Calculated properties

crystal; system; functional; remark; result
amorphous HfO2 surface with 6.7 nm⁻² OH, modified by OH→Cl replacement at 0.8 nm⁻²; recoil ejection of HfCl from the surface, kick along the outward normal to the group HfCl as a whole, which has 6 Hf-O bonds to the surface and whose Hf lies 2.19 Å below the highest atom, 1.19 nm² cell at 0 K; r²SCAN molecular dynamics; "not checked against measurements; it probably comes clear as an ion, and the cost of making it neutral is counted; may be off, as the trajectory didn't conserve energy well; it passes close to another atom; a learned potential made the glass; the threshold for a recoil of one of its atoms alone could be quite different"; threshold recoil energy (at which the Hf leaves as HfCl(OH)4) 14.7 eV
initially bare Al(110), then modified (added O: 2.2 per nm²); recoil ejection of AlO from the surface, kick along the outward normal to the group AlO as a whole with ligands that it shared with its neighbours, which has 6 Al-Al, 1 Al-O and 2 O-Al bonds to the surface and whose Al lies 1.29 Å below the highest atom, 0.90 nm² cell at 0 K; r²SCAN molecular dynamics; "this method missed its lab check on differences between elements' cohesive energies; it probably has to squeeze past another atom; the threshold for a recoil of one of its atoms alone could be quite different"; threshold recoil energy (at which the Al leaves as Al) 8.20 eV